Simulation summary

Crystal, Functional, Remark, Result, measured
Td-WTe2 contact to 1L-SnO, r²SCAN+rVV10 with HSE06 band edges, "this method failed a lab check: a barrier's change between two contacts, against spectra", n-SBH 2.505 eV; p-SBH 1.484 eV, -
TaIr3 contact to GaN(10-10), r²SCAN with HSE06 band edges, this method failed its lab check, n-SBH 0.92 eV; p-SBH 2.23 eV, -
TaB contact to BAs(001), r²SCAN with HSE06 band edges, this method failed its lab check, n-SBH 1.00 eV; p-SBH 0.76 eV, -
TiAl3(112)/4H SiC(11-20) contact, r²SCAN+rVV10 with HSE06 band edges, this method failed a lab check: a barrier's change between two metals on one substrate, n-SBH 1.64 eV; p-SBH 1.50 eV, -
PtAl2 contact to 6H-SiC(0001), r²SCAN with HSE06 band edges, this method failed its lab check, n-SBH 1.40 eV; p-SBH 1.51 eV, -
NiAl on 4H-SiC(000-1), r²SCAN with HSE06 band edges, this method failed its lab check, n-SBH 1.28 eV; p-SBH 1.86 eV, "NiAl on SiC (6H): Schottky barrier for holes 1.37 eV (p-type, I-V)"
A15 W(110)/InP(110) contact, r²SCAN+rVV10 with HSE06 band edges, this method failed a lab check: a barrier's change between two metals on one substrate, n-SBH 0.64 eV; p-SBH 0.74 eV, -
Mo(110) deposited on Li3PO4(110) (lithiophosphate type), r²SCAN+rVV10 with HSE06 band edges, -, n-SBH 4.16 eV, -